I6 Na2 Rb1 Sm1 [R3, #146] | DFT-r2SCAN (remark: 4f levels left out) | electron-phonon contribution to the band gap temperature coefficient at 300 K (fixed lattice): -1.65 meV/K | constant-volume zero-point band-gap renormalisation: -285 meV | phonon-induced band gap shift at 300 K (fixed lattice, including zero-point motion): -679 meV